Computed values

Formula; Space group; System; Functional; Remark; Result
monoclinic MoPtS4; No. 10; -; rev-vdW-DF2; -; "cell parameter a 5.245 angstrom; lattice parameter b 3.405 angstrom; c-axis lattice parameter 6.237 angstrom; density 6.251 g/cm^3; nearest-neighbor distance averaged over all atoms 2.415 angstrom; angle between the a and c axes of the conventional cell 91.15 °"
tetragonal TiNbN2; No. 123; -2% biaxial strain in the (100) plane; PBEsol; -; V/N 10 Å^3/atom
ordered MoSe0.5S1.5; -; two-dimensional structure; HSE03; doubtful; valence band maximum below the vacuum level 5.8 eV
TiN; -; +1.2% biaxial strain in the (001) plane; SevenNet-l3i5 (machine-learned potential); -; "ΔE vs. the undeformed cell 4.569 meV per atom; average in-plane stress (tensile positive) 6.228 GPa"